Q: What does r2SCAN+U give for the (301) La₃Mg₄Sb₅O₂₁ surface in C2, #5 (remark: may be polar)?
A: The surface energy γ is 1.4 J/m2.

Q: What does r2SCAN+rVV10 give for Tl₄SnS₃ in Cc, #9?
A: The ΔHf is -0.4 eV atom⁻¹.